hybrid DFT (HSE06) run on AlBMo MAB phase, B 1s core level finished: binding energy from the Fermi level = 188.77 eV
DFT (r2SCAN) run on TaRu7 in P-6m2, Ru 3d core level, reference: ruthenium, in space group 194 finished: binding energy from the Fermi level = 279.65 eV, binding energy shift = -0.35 eV, initial state part of the shift = -0.37 eV, screening part of the shift = 0.02 eV
DFT (r2SCAN) run on LaFe2Ga8 in Pbam, Ga 2p core level, reference: gallium, in space group 64 finished: binding energy from the Fermi level = 1116.41 eV, binding energy shift = 0.01 eV, initial state part of the shift = -0.07 eV, screening part of the shift = 0.08 eV
hybrid DFT (HSE06) run on cubic O3RuSr in Pm-3m, cubic, O 1s core level finished: binding energy from the Fermi level = 528.25 eV
DFT (r2SCAN) run on Ag5Ba5Zn2 in C2/m, monoclinic, Ba 3d core level, reference: barium, in space group 229 finished: binding energy from the Fermi level = 780.21 eV, binding energy shift = -0.29 eV, initial state part of the shift = -0.46 eV, screening part of the shift = 0.17 eV
DFT (r2SCAN) run on Ga3In5 in Cmmm, orthorhombic, Ga 2p core level, reference: gallium, in space group 64 finished: binding energy from the Fermi level = 1116.41 eV, binding energy shift = 0.01 eV, initial state part of the shift = -0.01 eV, screening part of the shift = 0.03 eV
DFT (r2SCAN) run on B2CoMo2 in Immm, orthorhombic, B 1s core level, reference: ZrB2, in space group 191 finished: binding energy from the Fermi level = 187.82 eV, binding energy shift = -0.08 eV, initial state part of the shift = 0.13 eV, screening part of the shift = -0.21 eV
DFT (r2SCAN) run on AgIn4MnS8 in R3m, rhombohedral, S 2p core level, reference: 2H-TaS2, in space group 194 finished: binding energy from the Fermi level = 160.89 eV, binding energy shift = 0.08 eV, initial state part of the shift = 0.11 eV, screening part of the shift = -0.04 eV